Simulation summary

- F-terminated m-ZrO2(-111) (18.0 F nm⁻²), reaction Zr(NH2)2* + F* + NH3(g) → Zr(NH2)3* + HF(g) at a top Zr atom (originally bonded to 6 F; already out on the surface, 6.4 Å from its lattice site), reconstructed surface, 1.33 nm² cell: rev-vdW-DF2//r2SCAN+rVV10 (remark: not checked against measurements; a state may be metastable; includes a rearrangement of the surface; the surface has many rebuilt forms, and lower ones may exist; the surface is metastable, as it has a lower form) ΔE_rxn for the ligand-uptake step 0.22 eV
- perovskite BaZrO3 with 2 Na substituting for Ba and 1 O vacancy per 8 formula units, most stable configuration found, relaxed to zero stress, Pmm2, apc ≤ bpc ≤ cpc: r2SCAN+rVV10 (remark: not checked against measurements; includes local shifts around the defects) mean Zr polar displacement along the a axis 0.015 angstrom, average polar shift of Zr in the b direction 0.000 angstrom, average polar displacement of Zr along c 0.000 angstrom
- HfO2 (Pca21), N on O's site next to Sc on Hf's site, charge +3, spin 1/2, on the O site with 3 Hf at a mean 2.10 Å, about C1 symmetry, nucleus: Sc with 6 O at 1.96 to 2.27 Å and 1 N at 2.29 Å, part of the defect, 2.29 Å from the atom with the most spin: PBEsol on HSE06 geometries (remark: transition-metal guests' couplings missed their lab check; the electron may be partly the host's own) Fermi contact hyperfine coupling of ⁴⁵Sc -12.5 MHz, b(⁴⁵Sc) (where A∥ = a + 2b) 3.71 MHz
- amorphous Ga2O3, Ga atom (bonded to 4 O; 2.50 Å from the defect) at an O vacancy (charge +2; the missing O was bonded to 3 Ga; nearest metals Ga at 1.8 Å, Ga at 2.5 Å, Ga at 2.5 Å, Ga at 2.5 Å and Ga at 3.1 Å): HSE06 on r2SCAN geometries (remark: such values missed their lab check; a learned potential made the glass; includes a lasting rearrangement of the glass) nuclear quadrupole coupling constant C_Q of ⁷¹Ga -13.8 MHz
- gaseous Sn(allyl)Cl3⁺, doublet, cation of: (allyl)trichlorotin: ωB97X-D3(BJ) Hirshfeld partial charge on tin 0.65 e, total Hirshfeld charge of the allyl fragment 0.54 e, Hirshfeld net atomic charge on each chlorine -0.05 e, Hirshfeld ρs(Sn) 0.09, Hirshfeld spin (nα − nβ) on the allyl ligand 0.82, Hirshfeld atomic spin population of each Cl 0.04
- In-Zn-O in the amorphous phase (In:Zn at. ratio 5:1), O atom (bonded to 4 In; 3.60 Å from the defect) at interstitial H (charge +1; as a hydroxyl; nearest metals Zn at 2.4 Å, In at 2.6 Å, In at 2.7 Å, In at 3.0 Å and In at 3.1 Å): DFT (r2SCAN) (remark: not checked against measurements; a learned potential made the glass; without the cell's charged background, about 0.2 eV higher per unit of positive charge; with the core hole its sign may differ) O 1s binding energy shift without final-state effects, relative to the O average in the defect-free film 0.01 eV, initial-state O 1s core-level shift (CLS) from the same atom's binding energy in the pristine structure 0.07 eV
- rutile SnO2 (P42/mnm), Cr on Sn's site, charge +2, spin 1, about C2v symmetry, nucleus: O with 1 Cr at 1.88 Å and 2 Sn at 2.13 to 2.16 Å, 1.88 Å from the atom with the most spin, mean of 4 alike: hybrid DFT (HSE06) ¹⁷O isotropic hyperfine coupling constant 1.83 MHz, ¹⁷O anisotropic hfi parameter (A∥ − a)/2 -2.24 MHz, spin density integrated over the atom's Voronoi cell -0.019 electrons, s-orbital spin population in the atom's PAW sphere -0.001 electrons, PAW-sphere p spin population of the atom -0.025 electrons
- cubic La2O3 (Ia-3, No. 206), silicon substituting for oxygen, chemical potentials referenced to the elemental phases: r2SCAN with HSE06 band edges (remark: an unsure finite-size correction; not checked against measurements) formation energy for EF in the middle of the band gap 3.49 eV, ground-state defect charge for EF − EV = Eg/2 5 e
- Si-site vacancy close to the SiO2/4H-SiC interface, model 3 with SiO2 on both polar faces, SiO2/4H-SiC(0001) (Si face) interface 1, site in the 4H-SiC 5.8 Å from the interface, 4 C neighbours: HISS (remark: one site in one model; the same calculation in HSE06 missed its lab check) Hubbard U of the defect level, U_eff, with q = -2 as the middle charge state 0.40 eV, Hubbard U of the defect level, U_eff, with q = -3 as the middle charge state 0.69 eV
- t-ZrO2 (001) slab in vacuum (P42/nmc, 6 cation layers), indexed with a = 3.6 Å, b = 3.6 Å, c = 5.2 Å, coverage of 1 NH3 per 26 Å² on each surface: LDA on r2SCAN+rVV10 geometries (remark: not checked against measurements; the film left that phase as it relaxed, and what it became depends on the search; sensitive to the arrangement of H) magnitude of the vacuum-level offset between the two faces 0.00 eV
- rutile GeO2, chromium substituting for germanium, total magnetic moment 2 μB for q = 0 and 3 μB for q = -1: hybrid DFT (HSE06) acceptor ionization energy (−/0) 1.54 eV, (−/0) CTL below the CBM 2.23 eV
- Ga-Zn-O in the amorphous phase (Ga:Zn at. ratio 1:5), O atom (neighbours Ga at 1.89 Å (which has 4 O), Zn at 1.92 Å (3 O), Zn at 2.15 Å (4 O), Zn at 2.25 Å (5 O)), melt-quench model no. 3, without defects, 1 eV smearing, energy calibration from the experimental ZnO peak position: LAK with a full core hole on r2SCAN geometries (remark: not checked against measurements; a learned potential made the glass) O K-edge peak absorption cross section (single peak) 1.14 Mb
- amorphous In-Ga oxide (In:Ga = 1:5), In atom (neighbours O at 2.08, 2.12, 2.13, 2.17, 2.23 and 2.35 Å; nearest metal Ga at 2.90 Å; 2.51 Å from the defect) at interstitial H (charge +1; as a hydroxyl; nearest metals Ga at 2.4 Å, Ga at 2.5 Å, In at 2.5 Å, Ga at 2.7 Å and Ga at 3.3 Å): r2SCAN ΔSCF (remark: not checked against measurements; a learned potential made the glass; without the cell's charged background, about 0.2 eV higher per unit of positive charge) In 3d chemical shift in binding energy, referenced to the average of all In sites in the defect-free film 0.01 eV
- surface dissociation step CH2CHC* + * → CHCHC* + H* on Si/Ti-terminated Ti5Si3(0001): rev-vdW-DF2 (remark: not checked against measurements; the program warned about an electronic state) surface reaction energy ΔE, each adsorbate in its own cell -1.35 eV
- Ga-Zn-O in the amorphous phase (Ga:Zn at. ratio 1:2), O atom (bonded to 1 Ga and 3 Zn; 2.97 Å from the defect) at an O vacancy (charge 0; the missing O was bonded to 1 Ga and 2 Zn; nearest metals Zn at 1.3 Å, Ga at 1.6 Å, Zn at 1.7 Å, Zn at 3.4 Å and Ga at 3.5 Å): DFT (r2SCAN) (remark: not checked against measurements; a learned potential made the glass; with the core hole its sign may differ) O 1s binding energy shift without final-state effects, relative to the O average in the defect-free film 0.07 eV, initial-state O 1s core-level shift (CLS) from the same atom's binding energy in the pristine structure -0.10 eV
- Ir(CH2CHCHCH2)Cp adsorbed on Ir(211) precovered with 1.6 (Cp) per nm², supercell area of 1.82 nm²: rev-vdW-DF2 net Bader charge of the adsorbate -0.05 e, ΔΦ (after minus before adsorption) -0.40 eV, highest harmonic vibrational frequency of the adsorbate 3153 cm⁻¹